Task: estimate the DFT-r2SCAN result for the (20-27)[1-210] symmetric tilt grain boundary in hcp Ru (remark: a lower structure may exist).
Answer: shortest ruthenium-ruthenium distance 2.49 angstrom